Compound & System & Functional & Remark & Result \\
\hline
cyclo[C(C(CH$_3$)$_2$)CHCHC(CH$_3$)CHCH]/Ru(10$\bar{1}$1) adsorption system & - & optB88-vdW//rev-vdW-DF2 & the same calculation in rev-vdW-DF2 missed its lab check & energy of formation from CH$_4$(g) and H$_2$(g) 5.83 eV \\
N_O in low-density a-InGaZnO$_4$ (4.75 g/cm³) & Fermi level at the conduction band edge, reference states ½N$_2$ and ½O$_2$, oxygen site with original nearest neighbors Ga (1.81 Å) and In (2.05, 2.21 Å) & HISS & a learned potential made the glass; not checked against measurements, and a related check on crystals missed; one site in one model; may include the glass's own relaxation & formation energy of the defect in the +1 charge state 6.70 eV; formation energy of the defect in the -1 charge state 3.59 eV \\
BF$_2$/Mo(110) & - & r2SCAN+rVV10//rev-vdW-DF2 & the same calculation in rev-vdW-DF2 missed its lab check & formation energy referenced to gas-phase HF, BH$_3$ and H$_2$ -3.60 eV \\
adsorbed CH2C(O)CCHCHC on Rh(211) & - & RPBE//rev-vdW-DF2 & the same calculation in rev-vdW-DF2 missed its lab check & formation energy referenced to gas-phase CH$_4$, H$_2$O and H$_2$ 8.11 eV \\